We ran HSE06 on In on Sn's site next to Nb on Sn's site in rutile SnO2 (space group P42/mnm) (charge +1, spin 1/2, about Cs symmetry, nucleus: Sn with 6 O at 2.05 to 2.11 Å, 4.9 Å from the atom with the most spin, mean of 2 alike) (remark: the isotropic part lacks core polarization) and found that its smallest-magnitude principal value of the ¹¹⁹Sn hyperfine tensor is 11.6 MHz, its A(¹¹⁹Sn) principal value (middle in magnitude) is 13.5 MHz and its largest-magnitude principal value of the ¹¹⁹Sn hyperfine tensor is 13.5 MHz.